DFT results

crystal, space group, system, theory, remark, result
hexagonal GaN, -, F interstitial (F(i)), HSE06, F_i can rearrange into a lower defect, net spin moment (charge +1) 0 μB; net spin moment (charge -1) 0 μB
α-Al2O3, -, Ti–F defect pair (Ti(Al)–F(O)), HSE06, -, net spin moment (charge +2) 0 μB; net spin moment (charge +1) 1 μB; net spin moment (charge 0) 2 μB; net spin moment (charge -2) 2 μB
4H-CSi, -, Mg–As defect pair (Mg(Si)–As(Si)), HSE06, -, net spin moment (charge +1) 2 μB; net spin moment (charge 0) 1 μB; net spin moment (charge -1) 0 μB
HfZrO4, Pc, "La on Hf's site next to W on Hf's site, an ordered alloy", HSE06, some electrons of La_Hf–W_Hf(-4) may be the host's own, net spin moment (charge -4) 1 μB
monoclinic HfO2, P21/c, Mg on Hf's site next to Nb on Hf's site, HSE06, -, net spin moment (charge -1) 0 μB; net spin moment (charge -2) 1 μB; net spin moment (charge -3) 2 μB
CuAu-I ordered InGaAs2, P-4m2, "Si on In's site next to a vacancy of Ga, an ordered alloy", HSE06, Si_In–v_Ga can rearrange into a lower defect, net spin moment (charge -1) 1 μB; net spin moment (charge -2) 0 μB
beta-N4Si3, P63/m, Mg–C defect pair (Mg(Si)–C(Si)), HSE06, -, net spin moment (charge 0) 0 μB; net spin moment (charge -1) 1 μB; net spin moment (charge -2) 0 μB
indium gallium zinc oxide (InGaZnO4), P2/m, "vacancy–Hf defect pair (V(Zn)–Hf(In)), ordered mixed crystal", HSE06, -, net spin moment (charge -1) 0 μB
m-O2Zr, -, Ti–Mg defect pair (Ti(Zr)–Mg(Zr)), HSE06, the host may rearrange around Mg_Zr–Ti_Zr(+1), net spin moment (charge +1) 1 μB
zinc-blende AsGa, F-43m, As vacancy (V(As)), HSE06, v_As can rearrange into a lower defect, net spin moment (charge +3) 0 μB; net spin moment (charge +1) 0 μB; net spin moment (charge -1) 0 μB
diamond-cubic Ge, Fd-3m, Ga on Ge's site next to a vacancy of Ge, HSE06, -, net spin moment (charge 0) 1 μB; net spin moment (charge -2) 1 μB; net spin moment (charge -3) 0 μB
alpha-quartz O2Si, -, Ga–C defect pair (Ga(Si)–C(O)), HSE06, C_O–Ga_Si can rearrange into a lower defect, net spin moment (charge 0) 1 μB; net spin moment (charge -1) 2 μB; net spin moment (charge -2) 1 μB